Calculated properties

Crystal; Space group; experimental value; Functional; Remark; Computed E_g [eV]
NaLi2TlBr6; R3; -; HSE; -; 2.6
tetragonal AgPN₂; I4̄2d; -; HSE; -; 3.4
monoclinic C₄H₆DyFO₆; C2/m; -; HSE; 4f levels left out; 6.6
tetragonal LaCo₄B₄; P4₂/n; -; r²SCAN; -; 0.0
Cs2AgAl3F12; R-3m; -; r²SCAN; -; 4.3
monoclinic KGa(SeO₄)₂; C2/m; -; HSE; -; 5.0
monoclinic BaMnBr₅; C2/c; -; HSE; -; 1.4
orthorhombic HgCd₃O₄; Pmn2₁; -; HSE; -; 0.6
farringtonite-type Co₃(PO₄)₂; P2₁/c; -; HSE; -; 4.7
Ba2YV3O8; Pmmm; -; r2SCAN+U; -; 0.0
monoclinic ZrSe₂S; P2₁/m; -; HSE; -; 1.3
monoclinic Zn₂TiO₄; C2/m; Zn2TiO4 (cubic inverse spinel, Fd-3m): optical gap 3.56 eV (direct Tauc plot, phase assigned within multiphase powder, diffuse reflectance Tauc plot); r²SCAN; -; 2.7
K3Bi2MnSe6; C2/m; -; HSE; -; 0.3
monoclinic Rb₄As₂O₇; C2; -; HSE; -; 5.5
trigonal Sr₂H₂S; P3̄m1; -; r²SCAN; -; 2.3
monoclinic RbWO(P₂O₇); P2₁/c; -; HSE; -; 2.8